[ωB97M-V/C-PCM//B3LYP-D4] the aqueous cleavage of the Si-Br bond of Si(SiH3)3-Br (a cluster model of silicon after a halogen's etch) by H3PO4, 3 further explicit waters, etchant at 1 mol/L, associative path (remark: this method missed its lab check): free energy of the adduct intermediate relative to the isolated reactants at 25 °C = 0.3 kJ mol⁻¹, Gibbs free energy ΔG at 25 °C of the second transition state, in which the Si–Br bond breaks and H is transferred, referenced to infinitely separated reactants = 15.9 kJ mol⁻¹
[PBE0-D3(BJ)/SMD//B3LYP-D4] acid hydrolysis of the Ga–P bond in the GaP cluster model Ga(OH)2(H2O)-PH2 by aqueous H3O⁺, 4 further explicit waters, etchant at 1 mol/L, hydrolysis (remark: this method missed its lab check; includes the metal's uptake of water; the metal may hold too few waters): Gibbs energy of the reaction intermediate referenced to the infinitely separated reactants (bond still intact, nothing newly coordinated to the metal except water, 25 °C) = -3.8 kJ mol⁻¹
[r2SCAN-D4/SMD//B3LYP-D4] cleavage of the V–O bond by aqueous F⁻ in the VO(OH)2-OVO(OH)2 cluster model of V2O5, 3 further explicit waters, etchant at 1 mol/L, a path on which the metal first binds the new group (remark: this method missed its lab check; includes the metal's uptake of water; the metal may hold too few waters; forms with a further bridge, which can be much lower, were left out): Gibbs free energy change from the separated reactants to the bond-intact intermediate bearing a new non-water ligand on the metal center at 25 °C = -35.1 kJ mol⁻¹, product-complex free energy at 25 °C, referenced to the free reactants = -15.5 kJ mol⁻¹
[r2SCAN-D4/SMD//B3LYP-D4] the aqueous oxidation of the Si-Sn bond of SiH2(OH)-SnH3 (a cluster model of SiGeSn) by HO2⁻, 3 further explicit waters, etchant at 1 mol/L, multistep oxidation (remark: this method missed its lab check): free energy of the adduct intermediate relative to the isolated reactants at 25 °C = -29.2 kJ mol⁻¹, Gibbs energy at 25 °C of the 2nd TS (forming bond Sn–O, breaking bonds Si–Sn and O–O, one hydrogen transfer) minus that of the separated reactants = -22.7 kJ mol⁻¹
[ωB97M-V/SMD//B3LYP-D4] wet-etch step in which aqueous F⁻ together with NH4⁺ breaks the Si-O bond of Si(OSiH3)3-OH (cluster model for SiO2), 3 further explicit waters, etchant at 1 mol/L, its parts already together, associative path (remark: this method missed its lab check): free energy of the adduct intermediate relative to the isolated reactants at 25 °C = 24.6 kJ mol⁻¹, Gibbs free energy ΔG at 25 °C of the second transition state, in which the Si–O bond breaks and H is transferred, referenced to infinitely separated reactants = 58.0 kJ mol⁻¹, product-complex free energy at 25 °C, referenced to the free reactants = 42.3 kJ mol⁻¹